{"compound": "the gas-phase dissociative ionization e⁻ + RuO2 → RuO⁺ + O + 2 e⁻", "method": "B2GP-PLYP-D3(BJ)//ωB97X-D3(BJ)", "remark": "not checked against measurements; a ground state's spin is unsure", "thermochemical threshold energy at 0 K [eV]": 14.01}
{"compound": "the gas-phase dissociative ionization e⁻ + MoF6 → MoF5⁺ + F + 2 e⁻", "method": "PBE0-D3(BJ)//ωB97X-D3(BJ)", "remark": "not checked against measurements", "thermochemical threshold energy at 0 K [eV]": 13.67}
{"compound": "self-diffusion in bulk Cu", "method": "rev-vdW-DF2", "remark": "the same calculation in r2SCAN missed its lab check", "formation energy of the Cu vacancy [eV]": 1.12, "formation energy of the Cu self-interstitial [eV]": 3.24}
{"compound": "the gas-phase reaction SiF3(OiPr) → SiF3 + OiPr", "method": "a collision-limit estimate on PBE0-D3(BJ)", "remark": "not checked against measurements", "log10 of an upper bound on the high-pressure rate constant in s⁻¹ (200 °C)": -36.4, "log10 of an upper bound on the high-pressure rate constant in s⁻¹ (300 °C)": -26.7, "log10 of an upper bound on the high-pressure rate constant in s⁻¹ (400 °C)": -19.9}
{"compound": "tBuNH2 adsorbed on Ru(0001), with a quarter layer of O in hcp hollows (2×2)", "system": "coverage 0.99 per nm², intact", "method": "vdW-DF2", "shortest bond from adsorbate N to surface Ru [Å]": 2.38}
{"compound": "a-Ga-Zn-O (cation ratio Ga:Zn = 1:1)", "system": "Ga atom (bonded to 4 O; 3.49 Å from the defect) at interstitial H (charge -1; as H on metal; nearest metals Zn at 1.6 Å, Zn at 1.9 Å, Ga at 2.2 Å, Ga at 3.0 Å and Ga at 3.1 Å)", "method": "HSE06 on r2SCAN geometries", "remark": "such values missed their lab check; a learned potential made the glass; usually not the lowest form at this charge", "quadrupole coupling C_Q of ⁷¹Ga [MHz]": -10.6}
{"compound": "aminated (001) surface of monoclinic HfO2 with 3.8 bridging NH2 and 3.8 bridging OH groups per nm²", "system": "surface Hf atom (bonded to 6 O, and to O of the adsorbate; 1.6 Å below the adsorbate-free surface's top heavy atom) beside intact adsorbed acetic acid, coverage 0.95 per nm²", "method": "r2SCAN ΔSCF on r2SCAN+rVV10 geometries", "remark": "its lab check passed, but had no case like this; the surface is metastable, as it has a lower form; at best metastable, as a reacted form is lower; a bond of the surface opens; less sure for a transition metal in a compound", "core-level Hf 4f7/2 binding-energy shift (relative to the substrate's own line) [eV]": 0.17, "initial-state part of the Hf 4f7/2 shift (relative to the substrate's own line) [eV]": 0.03, "final-state (screening) part of the Hf 4f7/2 shift (relative to the substrate's own line) [eV]": 0.14}
{"compound": "a-Ga-Zn-O (cation ratio Ga:Zn = 1:5)", "system": "Zn atom (bonded to 4 O; 2.81 Å from the defect) at interstitial H (charge +1; as a hydroxyl; nearest metals Zn at 2.4 Å, Zn at 2.4 Å, Zn at 2.6 Å, Zn at 2.8 Å and Zn at 2.8 Å)", "method": "LAK on r2SCAN geometries", "remark": "such values missed their lab check; a learned potential made the glass; includes a lasting rearrangement of the glass", "quadrupole coupling C_Q of ⁶⁷Zn [MHz]": -22.6}
{"compound": "amorphous InGaZnO4", "system": "24 In atoms, defect-free, quenched sample 2", "method": "LAK on r2SCAN geometries", "remark": "such values missed their lab check, which had only other elements; a learned potential made the glass", "mean size of the quadrupole coupling C_Q of ¹¹⁵In (over all) [MHz]": 186, "mean size of the quadrupole coupling C_Q of ¹¹⁵In (over the 12 bonded to 5 O) [MHz]": 218, "mean size of the quadrupole coupling C_Q of ¹¹⁵In (over the 12 bonded to 6 O) [MHz]": 154}
{"compound": "wurtzite-type Al0.67Sc0.33N with boron substituted on 16.7% of the cation sites", "system": "(0001) film at +2% biaxial strain, one quasi-random Al24Sc16B8N48 cell", "method": "HSE06 on r2SCAN+rVV10 geometries", "remark": "this method missed its lab check", "calculated band gap (counting any defect levels) [eV]": 3.19}
{"compound": "IrAl", "space_group": "Pm-3m, No. 221", "system": "Si_Ir", "method": "RPBE + defect scattering theory", "remark": "not checked against measurements; spin-orbit coupling would change it", "residual resistivity in the dilute limit [μΩ cm per at.%]": 34.5}
{"compound": "the (120) twin boundary in monoclinic ZrO2", "method": "r²SCAN", "remark": "not checked against measurements", "work of separation [J/m²]": 2.10}
{"compound": "aqueous cleavage of the Si-N bond of Si(OSi(OH)3)(OH)2-NHSiH3 (a cluster model of nitride with silica on it) by OH⁻", "system": "3 further explicit waters, etchant at 1 mol/L, associative path", "method": "r2SCAN-D4/SMD//B3LYP-D4", "remark": "this method missed its lab check; the change with temperature is unreliable; ωB97M-V's Si-N barriers are far below those from measured etch rates", "log10 of the Eyring rate per bond in s⁻¹ (80 °C, 1 mol/L of etchant)": 4.8}
{"compound": "pristine TiN(100)", "system": "MoO2Cl2 adsorbed on a full inhibitor layer of pyridine (bound by pyridine → C5H4N* + ½ H2; 4.5 per nm²), less one molecule per cell,, 1.78 nm² cell", "method": "transition-state theory on rev-vdW-DF2//r2SCAN+rVV10", "remark": "not checked against measurements; the adsorbed precursor is ionized, so this holds only at about one per cell; with estimated vibrations", "Arrhenius activation energy of molecular desorption (400 °C) [eV]": 0.85, "log10 of the rate constant of molecular desorption in s⁻¹ (250 °C)": 8.2, "log10 of the rate constant of molecular desorption in s⁻¹ (400 °C)": 10.1, "log10 of the rate constant of molecular desorption in s⁻¹ (550 °C)": 11.2}
{"compound": "β-Ga2O3", "space_group": "C2/m", "system": "C on O's site next to C on O's site, in its lowest form at each charge", "method": "HSE", "remark": "the supercell may bias an open shell's anisotropy; not checked against measurements", "slope of the formation energy with tensile biaxial strain in the (001) plane (charge +1, Fermi level at the valence band top) [meV/%]": -55, "slope of the formation energy with tensile strain under uniaxial stress along [100] (charge +1, Fermi level at the valence band top) [meV/%]": 41}
{"compound": "Ge", "space_group": "Fd-3m, No. 227", "system": "in uniaxial strain normal to (110), lateral lattice held", "method": "GGA-PBEsol", "remark": "not checked against measurements", "ideal strength in uniaxial strain (first peak of the true stress) [GPa]": 14.8, "engineering tensile strain at the peak stress [%]": 27}